Computed values

According to mBJ, CdInAsS in R3m has a directional harmonic mean hole mass ⟨1/mh*⟩⁻¹ of 0.223 m0.

According to r2SCAN+rVV10, KAg2VO4 in I-42m (remark: doubtful: it relaxed to a cell whose proportions differ from the given one's by over 8%) has a directional harmonic mean hole mass ⟨1/mh*⟩⁻¹ of 1.031 m0.

At the SCAN level, Ca3NbN3 in Cmcm (remark: doubtful) shows a directional harmonic mean hole mass ⟨1/mh*⟩⁻¹ of 0.484 m0.

At the vdW-DF2 level, Rb2NaInI4 in P2/m shows a directional harmonic mean hole mass ⟨1/mh*⟩⁻¹ of 1.117 m0.

At the TASK level, ordered CrSe0.25S1.75 in Cm shows a directional harmonic mean hole mass ⟨1/mh*⟩⁻¹ of 1.681 m0.

According to r2SCAN+SOC, ZnTlAlSeTe3 in P1 has a directional harmonic mean hole mass ⟨1/mh*⟩⁻¹ of 0.192 m0.

According to DFT (LDA), BaPtAs2O8 in C2/m (remark: doubtful) has a directional harmonic mean hole mass ⟨1/mh*⟩⁻¹ of 2.379 m0.

At the mBEEF level, Ba4SbTe2Cl in I4/mmm shows a directional harmonic mean hole mass ⟨1/mh*⟩⁻¹ of 0.478 m0.

At the DFT-PBEsol level, CdN6 in C2 (remark: doubtful) shows a directional harmonic mean hole mass ⟨1/mh*⟩⁻¹ of 2.752 m0.

According to DFT-PBEsol, KYSSe in R3m has a directional harmonic mean hole mass ⟨1/mh*⟩⁻¹ of 0.482 m0.

At the DFT-PBEsol level, La3YIn4S12 in Pm shows a directional harmonic mean hole mass ⟨1/mh*⟩⁻¹ of 0.535 m0, a shear modulus (VRH average) of 24.18 GPa, a polycrystalline Young's modulus (Hill) of 65.11 GPa, a maximum phonon frequency at Γ (simulation cell) of 319.0 1/cm, a polycrystalline Poisson's ratio ν (Hill average) of 0.346 and a polycrystalline longitudinal elastic wave velocity vl of 4.537 km/s.

At the WC level, ordered In0.6Ga0.4P0.4As0.6 in C2 (remark: doubtful: the gap is so narrow that the bands may be inverted) shows a directional harmonic mean hole mass ⟨1/mh*⟩⁻¹ of 0.059 m0.

At the DFT-HSE06 level, ZnCdSn2Sb4 in I-4 (remark: doubtful: the gap is so narrow that the bands may be inverted) shows a directional harmonic mean hole mass ⟨1/mh*⟩⁻¹ of 0.048 m0.

According to DFT-PBEsol, Be2AsN3 in Cmc21 has a directional harmonic mean hole mass ⟨1/mh*⟩⁻¹ of 0.803 m0, a shear modulus (VRH average) of 153.4 GPa, a polycrystalline Young's modulus (Hill) of 365.8 GPa, a polycrystalline Poisson's ratio ν (Hill average) of 0.192 and a polycrystalline longitudinal elastic wave velocity vl of 9.635 km/s.

According to r2SCAN+D3(BJ)-ATM, Rb3K3OTe2 in Fmm2 has a directional harmonic mean hole mass ⟨1/mh*⟩⁻¹ of 0.729 m0, a maximum phonon frequency at Γ (simulation cell) of 329.8 1/cm and an alloy formation enthalpy from the Fm-3m parent compounds Rb6OTe2 and K6OTe2 of 4.245 meV atom⁻¹.

At the DFT (LDA) level, BaCu2Te2 in P-3m1 shows a directional harmonic mean hole mass ⟨1/mh*⟩⁻¹ of 0.199 m0.